Calculated properties

[RPBE on r²SCAN geometries] cubic NiAl (Pm-3m), Ge solute, rich conditions defined by equilibrium with the elemental solids or by vacancy formation energies falling to zero, other intermetallic or compound phases disregarded (remark: the same calculation in r2SCAN missed its lab check; this route is in doubt): equilibrium activation energy of diffusion by Ni vacancies, from its most stable site (Ni-rich) = 5.85 eV, equilibrium activation energy of diffusion by Al vacancies, from its most stable site (Ni-rich) = 2.34 eV, equilibrium activation energy of diffusion by Ni vacancies, from its most stable site (Al-rich) = 2.73 eV, equilibrium activation energy of diffusion by Al vacancies, from its most stable site (Al-rich) = 3.39 eV